Computed values

a learned potential, quasi-harmonic to first order, on a structure that the potential relaxed and DFT didn't predicts that intermetallic Sc3Rh2Ga9 (Immm) has an orientationally averaged coefficient of linear thermal expansion α at 300 K from a machine-learned interatomic potential of 12.4 ppm/K, a mean αL (ML potential, 300–1000 K) of 12.9 ppm/K, a MLIP-predicted mode-averaged Gruneisen parameter at T = 300 K of 1.71, a (∂P/∂T)_V at 300 K from a machine-learned interatomic potential of 4.08 MPa/K, an αa(300 K) from a machine-learned interatomic potential of 13.0 ppm/K and a linear thermal expansivity parallel to b at T = 300 K (machine-learned force field) of 10.5 ppm/K.

a learned potential, quasi-harmonic to first order, on a structure that the potential relaxed and DFT didn't predicts that Co3Be2B (cobalt beryllium boride) (Cmmm) has an orientationally averaged coefficient of linear thermal expansion α at 300 K from a machine-learned interatomic potential of 10.2 ppm/K, a mean αL (ML potential, 300–1000 K) of 12.1 ppm/K, a MLIP-predicted mode-averaged Gruneisen parameter at T = 300 K of 1.71, a (∂P/∂T)_V at 300 K from a machine-learned interatomic potential of 6.68 MPa/K, an αa(300 K) from a machine-learned interatomic potential of 13.4 ppm/K and a linear thermal expansivity parallel to b at T = 300 K (machine-learned force field) of 8.2 ppm/K.

a learned potential, quasi-harmonic to first order, on a structure that the potential relaxed and DFT didn't predicts that B2 ScPd has an orientationally averaged coefficient of linear thermal expansion α at 300 K from a machine-learned interatomic potential of 12.2 ppm/K, a mean αL (ML potential, 300–1000 K) of 12.5 ppm/K, a MLIP-predicted mode-averaged Gruneisen parameter at T = 300 K of 2.01, a (∂P/∂T)_V at 300 K from a machine-learned interatomic potential of 4.51 MPa/K, an αa(300 K) from a machine-learned interatomic potential of 12.2 ppm/K and a linear thermal expansivity parallel to b at T = 300 K (machine-learned force field) of 12.2 ppm/K.

a learned potential, quasi-harmonic to first order, on a structure that the potential relaxed and DFT didn't predicts that Sc2TiO5 (Cmc21) has an orientationally averaged coefficient of linear thermal expansion α at 300 K from a machine-learned interatomic potential of 4.7 ppm/K, a mean αL (ML potential, 300–1000 K) of 6.1 ppm/K, a MLIP-predicted mode-averaged Gruneisen parameter at T = 300 K of 0.99, a (∂P/∂T)_V at 300 K from a machine-learned interatomic potential of 2.42 MPa/K, an αa(300 K) from a machine-learned interatomic potential of 4.1 ppm/K and a linear thermal expansivity parallel to b at T = 300 K (machine-learned force field) of 3.9 ppm/K.